r2SCAN meta-GGA run on Ba2AuZn6Al (C2/m, No. 12) finished: permittivity at 633 nm (ε1) = -10, permittivity at 633 nm (ε2) = 21
r2SCAN meta-GGA run on MgNiBN (P4/nmm, No. 129) finished: permittivity at 633 nm (ε1) = 7.5, permittivity at 633 nm (ε2) = 10
r2SCAN meta-GGA run on La4NiAu3 (Pmm2, No. 25) finished: permittivity at 633 nm (ε1) = -7.1, permittivity at 633 nm (ε2) = 14
r2SCAN meta-GGA run on B2 YbZn finished: permittivity at 633 nm (ε1) = -6.1, permittivity at 633 nm (ε2) = 8.7
r2SCAN meta-GGA run on La3Pt2Si3 (Cmcm, No. 63) finished: permittivity at 633 nm (ε1) = 2.9, permittivity at 633 nm (ε2) = 15
r2SCAN meta-GGA run on ScPd4Au4 (I4/mmm, No. 139) finished: permittivity at 633 nm (ε1) = -4.7, permittivity at 633 nm (ε2) = 18
r2SCAN meta-GGA run on La3Al2 (P4/mbm, No. 127) finished: permittivity at 633 nm (ε1) = -5.3, permittivity at 633 nm (ε2) = 16
r2SCAN meta-GGA run on TaW2Si6 (C222) finished: permittivity at 633 nm (ε1) = 24, permittivity at 633 nm (ε2) = 21
r2SCAN meta-GGA run on Ba2Au4ZnSi3 (P-4m2) finished: permittivity at 633 nm (ε1) = -0.98, permittivity at 633 nm (ε2) = 18
r2SCAN meta-GGA run on Sr4CaAl9 (R-3m, No. 166) finished: permittivity at 633 nm (ε1) = 0.68, permittivity at 633 nm (ε2) = 21
r2SCAN meta-GGA run on La2Am (R-3m, No. 166) finished: permittivity at 633 nm (ε1) = -8.3, permittivity at 633 nm (ε2) = 24
r2SCAN meta-GGA run on Ti4FePt5 (P4/mmm, No. 123) finished: permittivity at 633 nm (ε1) = 1.6, permittivity at 633 nm (ε2) = 18